DFT results

Within PBE0-D3(BJ)/SMD//B3LYP-D4, hydrolytic cleavage of the silicon–oxygen bond of the SiO2 model compound Si(OH)3-OSiH3 by H2O in an aqueous medium (in neat water with 3 additional explicit waters, associative route) (remark: this method missed its lab check) is found to have a Gibbs free energy of the reactant complex relative to the separated reactants at 25 °C of 5.3 kJ/mol, a ΔG for forming the first intermediate, an adduct, from the separate reactants at 25 °C of 55.7 kJ/mol, a second-intermediate free energy referenced to the free reactants (adduct, 25 °C) of 79.7 kJ/mol, a Gibbs free energy change for forming the third intermediate (adduct) from the isolated reactants at 25 °C of 74.1 kJ/mol, a G(TS4) − G(separated reactants) for Si-O cleavage at 25 °C of 78.5 kJ/mol and a relative free energy of the product complex (PC) at 25 °C, with the sum of the isolated reactants set to zero of 20.0 kJ/mol.
Within r2SCAN-D4/SMD//B3LYP-D4, the splitting of Zr(OH)3-OZr(OH)3 (model cluster for ZrO2) at its Zr–O bond by aqueous HF with two etchant molecules taking part (via initial addition of the incoming ligand to the metal, 1 M etchant as a preformed complex, 3 added explicit waters) (remark: this method missed its lab check; includes the metal's uptake of water; the metal may hold too few waters; forms with a further bridge, which can be much lower, were left out) is found to have a Gibbs free energy of the reactant complex relative to the separated reactants at 25 °C of -73.1 kJ/mol, a ΔG at 25 °C from the separated reactants to the first transition state (Zr–F bond formation with hydrogen transfer) of -60.4 kJ/mol, a ΔG(INT1) at 25 °C relative to separated reactants (scissile bond intact, incoming non-water ligand coordinated to the metal) of -129.4 kJ/mol, a ΔG(TS2) vs. separated reactants (Zr–F formation, 2 H transfers, 25 °C) of -95.3 kJ/mol, a Gibbs free energy change at 25 °C from the separated reactants to the second intermediate, with the bond intact and a new non-water ligand on the metal center of -172.0 kJ/mol and a ΔG‡ of TS3 (step with 2 H transfers) with respect to the separated reactants at 25 °C of -129.0 kJ/mol.